DFT results

We ran WC on Ag3Bi3ZrS8 [R-3m, No. 166] (remark: doubtful: it includes the strain energy of another functional's geometry) and found that its heat of formation is -0.51 eV per atom. We ran rVV10 on Ca2PbI6 [P-31m, No. 162] and found that its heat of formation is -1.66 eV per atom. We ran PET-OMat-S (machine-learned potential) on Cu4ZnCdGe2Se8 [Amm2] and found that its heat of formation is -0.35 eV per atom. We ran DFT-PBEsol on Sr2MoWO6 [C2/m, No. 12] and found that its heat of formation is -2.50 eV per atom.